When LaSO (space group Cmce, #64) ((010) biaxial strain, ε = -1.2%) is calculated with SCAN, the calculated smallest direct gap is 2.459 eV.